Calculated properties

formula; space group; theory; direct optical absorption onset E_onset at 1 μm⁻¹ [eV]; calculated energy difference ΔE (absorption onset minus band gap) [eV]; direct optical absorption onset E_onset at 10 μm⁻¹ [eV]; α_dir(589 nm) [per μm]; maximum theoretical PV efficiency for a 0.5-micrometer-thick absorber (direct absorption only) [%]
Na3SbO4; P2/c; r2SCAN shifted to the HSE06 gap; 4.52; 0.36; 5.12; 0.00; 0.0
AgBi3O2(PO4)2; P1; r2SCAN shifted to the HSE06 gap; 4.02; 0.30; 4.73; 0.00; 0.0
Ce2SnBr8; C2/m; r2SCAN+rVV10 shifted to the HSE06 gap; 3.90; 0.74; 4.00; 0.00; 0.4
SrAl2Ge2O8; P-3; r2SCAN shifted to the HSE06 gap; 6.20; 0.46; 6.98; 0.00; 0.0